formula; case; theory; remark; tilt angle of the tails relative to the surface normal [deg]
bare Au(111); ordered monolayer of C6H6O (R-OH → RO* + ½ H2, R = phenyl), 3.43 molecules per nm², 1 per cell; rev-vdW-DF2; "this kind of calculation missed its lab check; such tilts were far too large; without the herringbone reconstruction"; 58
(10-10) face of bare ruthenium; ordered monolayer of the phosphonic acid C12H27O3P (R-PO(OH)2 → RPO3H* + ½ H2, R = dodecyl), coverage 4.36 molecules nm⁻², 1 per surface cell; rev-vdW-DF2; "this kind of calculation missed its lab check; such tilts were far too large"; 39